First-principles data

WMoSe2Te2 (P-6m2) was studied in SCAN, where its computed widest band gap in the vicinity of the Fermi level equals 0.390 eV and its computed energy gap between occupied and unoccupied states equals 0.390 eV.
ordered In₀.₂₅Al₀.₇₅Sb (Pmm2) was studied in MACE-MPA-0 (machine-learned potential), where its G_Hill equals 22.48 GPa, its E_Hill equals 58.44 GPa, its Voigt-Reuss-Hill Poisson ratio ν_VRH equals 0.300, its empirically estimated Vickers hardness equals 3.395 GPa, its isotropic aggregate V_P equals 4.166 km/s and its shear sound speed (polycrystalline) equals 2.228 km/s.
the ordered Ge₀.₂₅Si₀.₇₅ (112̄0) surface (R3m) (15.5 Å film, hydrogen-capped) was studied in HSE06@PBE, where its ionization potential (IP) equals 4.9 eV.
BaClBr (P4/nmm) was studied in DFT-PBE, where its volume equals 33 A^3/atom.
InGa₅As₆ (P31m) was studied in DFT-PBEsol, where its enthalpy of formation equals -0.3 eV/atom.
AlB2-type YB2 (P6/mmm) (under -1% of biaxial strain in the (0001) plane) was studied in TPSS, where its N(E) within ~0.4 eV of E_F equals 0.356 states/eV per atom.
Within HSE06@PBE, the α-tellurium dioxide (001) surface (5.6 Å film) is found to have a CBM depth below vacuum of 4.6 eV.
the tetragonal zircon bismuth vanadate (110) surface (I4₁/amd) (10.3 Å film) was studied in DFT-HSE06, where its computed lowest direct bandgap equals 3.793 eV.
Within PET-OMat-S (machine-learned potential), Cu₂AgTaS₂Te₂ (P2) is found to have a volume of 26 A^3/atom.
A Ga(Si) center (site 3 of 4) in ordered Hf₀.₅Ti₀.₅Si₂ (Amm2) (12.5% Ga) was studied in DFT-PBE, where its N(E) within ~0.4 eV of E_F equals 0.257 states/eV per atom.
Within DFT-HSE06, Sc₂Ge₂S₅ (P3̄m1) is found to have a computed E_gap of 1.4 eV.
A neutral Fᵢ center in ordered WS₁.₅Se₀.₅ (P3m1) (24-atom cell, from the pure elements) was studied in PET-MAD-S 1.6 (machine-learned potential) (remark: doubtful: it includes the strain energy of another functional's geometry), where its formation enthalpy equals 1.8 eV.